Task: estimate the r2SCAN result for BaLa2O5Zn (I4/mcm) (temperature: 300).
Answer: largest principal value of the r2SCAN BTE lattice thermal conductivity tensor at room temperature 2.81 W m⁻¹ K⁻¹, average lattice thermal conductivity κL at room temperature without isotope scattering (Boltzmann transport equation, r2SCAN) 2.56 W m⁻¹ K⁻¹, four-phonon (4ph) share of scattering among the phonons responsible for heat transport at room temperature from the Peierls–Boltzmann equation in r2SCAN 11 % and phonon mean free path at 50% cumulative lattice thermal conductivity at room temperature (BTE, r2SCAN) 15.7 nm